First-principles data

compound  case  functional  result
molybdenum-doped monoclinic ZrO2, S.G. P21/c, cation-site fractions 12.5% Mo and 6.25% compensating vacancies  zero external stress, random alloy modelled by one Zr26Mo4O64 SQS  r2SCAN+rVV10  mean Born dynamical charge of Mo 5.97 e; mean Born dynamical charge of Zr 5.41 e; mean Born dynamical charge of O -2.57 e
HfO2 with molybdenum on 6.25% of its cation sites and charge-compensating vacancies on 3.12% of its cation sites, in the polar orthorhombic Pca2_1 phase  zero external stress, random alloy modelled by one Hf29Mo2O64 SQS  r2SCAN+rVV10  mean Born dynamical charge of Mo 6.39 e; mean Born dynamical charge of Hf 5.25 e; mean Born dynamical charge of O -2.58 e